Calculated properties

With rev-vdW-DF2, we obtain for the S adatom on the mixed Al/Co-terminated CoAl(110) surface (1.5 S/nm², most stable site) a height of S above the clean surface's top atoms of 1.54 Å, a distance from S to the nearest Co of 2.20 Å, a distance from S to the nearest Al of 2.37 Å and a Bader charge of S of -0.88 e.

Calculations on scission of Zr(CH$_{3}$O)(CH$_{3}$)* into Zr(CH$_{3}$)* and CH$_{3}$O* on Al-terminated ZrAl$_{3}$ (110) in the D0₂₃ (ZrAl3-type) structure with rev-vdW-DF2 (remark: this method missed its lab check) yield an activation barrier from the adsorbed reactant of 1.16 eV.